Computed values

formula & space group & case & method & remark & result \\
\hline
amorphous In-Ga-Zn oxide (In:Ga:Zn = 2:1:1) & - & O atom (of a hydroxyl; neighbours Zn at 2.08 Å (which has 4 O), In at 2.17 Å (6 O), Zn at 2.21 Å (6 O); H at 0.972 Å; 0.97 Å from the defect) at interstitial H (charge +1; as a hydroxyl; nearest metals Zn at 2.5 Å, In at 2.6 Å, Zn at 2.7 Å, Ga at 2.9 Å and Zn at 2.9 Å) & HSE06 on r2SCAN geometries & such values missed their lab check; a learned potential made the glass; includes a lasting rearrangement of the glass & quadrupole coupling C_Q of ¹⁷O -6.09 MHz; field-gradient asymmetry η 0.76 \\
NbAl$_{3}$ & I4/mmm, no. 139 & Be dopant on a Nb site, chemical potentials bounded by the elemental phases or spontaneous vacancy formation, competing compounds not considered & RPBE on r2SCAN geometries & not checked against measurements & solution energy (Nb-rich, Be from bulk Be) 3.49 eV; solution energy (Al-rich, Be from bulk Be) 1.82 eV \\
a perfect crystal of hcp Ru & - & pulled normal to (11-21) at 0 K with the lateral lattice held and no shear, in its smallest cell, which allows no slip & r²SCAN & - & mean lateral stress (at the highest normal stress, tension positive) 26.3 GPa \\
Ru$_{2}$Al$_{3}$ & I4/mmm, no. 139 & In diffusing by the vacancy mechanism, substitutional on the Ru site, paired with a Ru vacancy, chemical potentials limited by the elemental phases or spontaneous vacancy formation, competing compounds neglected & RPBE on r2SCAN geometries & the same calculation in r2SCAN missed its lab check; an upper bound; diffusion in real samples may be far faster & activation energy of diffusion with equilibrium vacancies (Ru-rich) 5.08 eV; activation energy of diffusion with equilibrium vacancies (Al-rich) 3.40 eV \\
(11$\bar{2}$0)-plane 180° domain wall of wz-Zn$_{0.750}$Be$_{0.250}$O & - & (11-20) armchair IDB, one 240-site random-alloy cell & LDA on r2SCAN+rVV10 geometries & not checked against measurements & wall energy 253 mJ/m²; mean barrier for the wall to move one step, held flat 188 mJ/m² \\
amorphous multicomponent oxide with In, Ga and Zn cations in a mole ratio of 1:4:1 & - & O atom (bonded to 2 Ga and 1 Zn; 2.42 Å from the defect) at an O vacancy (charge +2; the missing O was bonded to 2 Ga and 1 Zn; nearest metals Ga at 2.1 Å, Ga at 2.4 Å, Ga at 2.8 Å, Ga at 3.0 Å and Zn at 3.2 Å) & LAK on r2SCAN geometries & such values missed their lab check; a learned potential made the glass & quadrupole coupling C_Q of ¹⁷O 4.83 MHz \\
anatase TiO$_{2}$ & - & Co dopant on a Ti site, charge -1, spin 2, about Cs symmetry, nucleus: O with 1 Co at 1.88 Å and 2 Ti at 1.92 to 1.97 Å, 1.88 Å from the atom with the most spin & HSE & - & principal ¹⁷O hyperfine value (smallest in size) -15.0 MHz; principal ¹⁷O hyperfine value (middle in size) -18.3 MHz; principal ¹⁷O hyperfine value (largest in size) -26.6 MHz; core-polarization part of the isotropic ¹⁷O hyperfine coupling 5.83 MHz \\
In at the Σ11 (332)[1$\bar{1}$0] symmetric tilt grain boundary of fcc Cu & - & substitutional at the most compressed Cu site, one solute per 1.20 nm² & r²SCAN & this method missed its lab check & segregation energy from a substitutional site in bulk Cu (negative if bound) 0.00 eV \\
reaction Al(CH3)* → Al* + CH3* on Al-terminated γ-TiAl(110) precovered with 11.0 C per nm² & - & periodic surface cell of 1.37 square nanometres & optB88-vdW//rev-vdW-DF2 & the same calculation in rev-vdW-DF2 missed its lab check on clean surfaces' barriers; the layer has a lower arrangement that the search missed; the saddle has no imaginary mode on a rigid slab; the surface itself rearranges; counts from the reactant's rearranged layer; may include a further rebuilding of the surface & energy of the transition state less that on the clean surface, both relative to the gas -0.73 eV \\
monoclinic ZrO$_{2}$ & P2$_{1}$/c, no. 14 & Ru dopant on a Zr site, charge 0, spin 1, about C1 symmetry, nucleus: O with 1 Ru at 1.89 Å and 2 Zr at 2.11 to 2.21 Å, 1.89 Å from the atom with the most spin & PBEsol on HSE06 geometries & - & isotropic ¹⁷O hyperfine coupling a -3.13 MHz; axial ¹⁷O hyperfine coupling b (A∥ = a + 2b) 7.56 MHz; quadrupole coupling eQVzz/h of ¹⁷O -3.29 MHz; net spin on the atom (in its Voronoi cell) 0.194 electrons \\
elementary step N$_{2}$O* → N$_{2}$* + O* on Rh(111) precovered with 1.9 cyclopentadienyl groups per nm² & - & periodic surface cell of 1.57 square nanometres & rev-vdW-DF2 & - & N-O distance in the transition state (breaking bond) 1.55 Å; magnitude of the transition state's imaginary frequency (rigid slab) 469 cm-1; net Bader charge on the adsorbate in the transition state -0.84 e; zero-point correction to the forward barrier -0.04 eV \\
gas-phase ligand exchange Ir(acac)3 + AlH3 → IrH(acac)2 + AlH2(acac) & - & acac: acetylacetonate & ωB97X-D3(BJ) & - & Ir-H distance (new bond in the first product) 1.53 Å; Ir-H Mayer bond order (new bond in the first product) 1.00; Hirshfeld charge on the Ir in the first product 0.27 e; Al-O distance (new bond in the second product) 1.84 Å; Al-O Mayer bond order (new bond in the second product) 1.38; Hirshfeld charge on the Al in the second product 0.41 e \\